Computed values

AgBrGaN (11-20) (R3m, rhombohedral), 6.7 Å film
functional: HSE06 hybrid DFT
calculated smallest direct gap: 1.998 eV

BrCl4Cs2ITi (100) (I4mm, tetragonal), 7.4 Å film
functional: DFT (PBE)
calculated smallest direct gap: 1.599 eV

Ge2BiSb3Te8 (Cm), sheet, 1 layer
functional: optB88-vdW
calculated smallest direct gap: 0.571 eV

ClFOPb2 (Cmme, orthorhombic)
functional: HSE06 hybrid DFT
calculated smallest direct gap: 3.716 eV